DFT results

Within r2SCAN+rVV10, AlCl₃ on fluorinated m-HfO₂(1̄11), surface F density 18.3 × 10¹⁴ cm⁻² (adsorbed as the whole molecule, 0.76 per square nanometre) (remark: the surface is metastable, as it has a lower form; a bond of the surface opens) is found to have a shortest adsorbate–surface Cl–Hf distance of 2.58 angstrom, a shortest adsorbate–surface Al–F distance of 1.76 angstrom and a largest Δd(Al-Cl) on adsorption of 0.192 angstrom.